DFT results

r2SCAN gives MoPt12Al3 (P4/mmm) (remark: metallic, and in good metals electrons carry most of the heat) a ratio of bulk modulus to shear modulus of 2.60, a P-wave velocity V$_P$ of 4.65 km/s, a transverse sound velocity of 2.35 km/s, an average sound velocity of 2.63 km/s, a Debye characteristic temperature of 318 K and a κ$_L$,min of 0.86 W/(m·K). r2SCAN predicts that Y$_2$Ag$_2$Si$_3$ (Cmcm) has an enthalpy of formation of -0.57 eV per atom. r2SCAN gives the 119Sn Mössbauer effect in Sr$_4$GaSn (C2/c) a chemical isomer shift of tin relative to SnO$_2$ or CaSnO$_3$ of 1.92 mm/s, an electric quadrupole splitting at the tin nucleus of -1.11 mm/s, a V$_{zz}$ at the Sn nucleus of 13.1 ×10²¹ V/m² and a tin electric field gradient (EFG) asymmetry parameter of 0.36. r2SCAN gives BeIn2S4 (I-42m) an average electron effective mass of 0.24 m_0. r2SCAN gives Na$_4$Ga$_2$S$_5$ (P2$_1$/c) a Ga 4s electron count per atom (filled states) of 0.9, a gallium 4s band centre (filled states only, valence band top at zero) of -7.32 eV, a Ga 4p electron count per atom (filled states) of 1.7, a S 3p electron count per atom (filled states) of 4.9 and a sulfur 3p band centre (filled states only, valence band top at zero) of -1.65 eV. r2SCAN+U gives Na$_2$PuBr$_5$ (Cmcm) a Pu magnetic moment of 4.79 μB. r2SCAN+rVV10 gives Tl$_3$CePu$_2$S$_6$ (C2/m) a Ce magnetic moment of 1.01 μB and a Pu magnetic moment of 4.72 μB. r2SCAN predicts that the 193Ir Mössbauer effect in TaCoIrAl (F$\bar{4}$3m) has a δ$_{IS}$ (Ir, rel. to Ir metal) of 1.25 mm/s and an electric quadrupole splitting at the iridium nucleus of 0.00 mm/s. r2SCAN predicts that CaCu$_2$AgAs$_2$ (P$\bar{3}$m1) has an enthalpy of formation of -0.42 eV per atom. r2SCAN predicts that HfPd (Cmcm) has an unscreened Drude plasma frequency ħω_p of 3.61 eV, a smallest principal value of unscreened ħω_p of 3.45 eV, a lowest bulk plasmon energy of 12.86 eV, a localised surface plasmon Q factor (−ε$_1$/ε$_2$) for 633 nm light of 0.17, an absorptance averaged over the solar spectrum in the opaque limit of 42 % and a visible light transmission (VLT) through a 10 nm film of 29 %. r2SCAN+rVV10 predicts that IBr4 (P1) has a calculated energy band gap of 1.77 eV. r2SCAN predicts that TiFe$_2$Pt$_9$ (P4/mmm) has a size of the spin moment per iron atom with spin-orbit interaction included of 3.60 μB. r2SCAN gives CaFeTa$_2$N$_4$ (Cmcm) a V$_{zz}$ at the Ca nucleus of 2.99 ×10²¹ V/m², a calcium electric field gradient (EFG) asymmetry parameter of 0.14, a size of the Ca NMR quadrupolar coupling C$_Q$ of 2.95 MHz, a highest NQR transition frequency for Ca of 0.632 MHz, a V$_{zz}$ at the Fe nucleus of -3.27 ×10²¹ V/m² and an iron electric field gradient (EFG) asymmetry parameter of 0.86. r2SCAN gives Li$_5$Mg$_2$Ag$_5$ (C2/m) a volume of 16.9 Å3/atom. r2SCAN predicts that Ti$_4$SbAsN$_2$ (P$\bar{6}$m2) has a lightness (L*) of 78, an a* value of 1, a CIELAB yellow-blue coordinate b* of 4 and a CIELAB chroma C* of 4. r2SCAN+U gives NaTlWF$_6$ (P$\bar{3}$1c) an electron density-of-states effective mass of 15 m_0, a conduction band effective density of states N$_c$ at 300 K of 1.5e+21 per cm³, an E(next same-spin CB) − E(lowest CB) of 0.00 eV, an energy of the opposite-spin conduction band minimum above the CBM of 0.92 eV, a hole effective mass m$_h$* of 5.1 m_0 and a hole density-of-states effective mass of 3.9 m_0.